First-principles data

compound	symmetry	theory	result
tetragonal Sc2Ir5InB2	P4/mbm	r²SCAN	average Sc Bader charge 1.70 e; average Ir Bader charge -0.87 e; average In Bader charge 0.71 e; average B Bader charge 0.11 e
Pr2US5	Pnma	r²SCAN	average Pr Bader charge 1.97 e; average U Bader charge 2.14 e; average S Bader charge -1.22 e
hexagonal Ti5P3	P63/mcm	r²SCAN	average Ti Bader charge 1.17 e; average P Bader charge -1.95 e
NiIrTe4	P2/m	r2SCAN+rVV10	average Ni Bader charge 0.07 e; average Ir Bader charge -0.40 e; average Te Bader charge 0.08 e
orthorhombic Sc6PdIn5	Cmmm	r²SCAN	average Sc Bader charge 1.34 e; average Pd Bader charge -1.66 e; average In Bader charge -1.28 e
monoclinic CsAuI4	C2/c	r2SCAN+rVV10	average Cs Bader charge 0.82 e; average Au Bader charge 0.14 e; average I Bader charge -0.24 e
monoclinic ordered Cs0.5Rb0.5Cl3	P2/m	r2SCAN+rVV10	average Cs Bader charge 0.88 e; average Rb Bader charge 0.89 e; average Cl Bader charge -0.29 e
tetragonal Ti5Zn2In	I4/mmm	r²SCAN	average Ti Bader charge 0.73 e; average Zn Bader charge -1.07 e; average In Bader charge -1.53 e